Calculated properties

TiSi2 (Fddd), Sb migration by the interstitial mechanism, axes a < b < c | r2SCAN | magnetic moment of Sb at the transition state: 0 Bohr magnetons | defect relaxation volume in the saddle-point configuration: 32.2 Å^3 | shortest Sb-Ti interatomic distance at the saddle point: 2.51 Å | shortest Sb-Si interatomic distance at the saddle point: 2.54 Å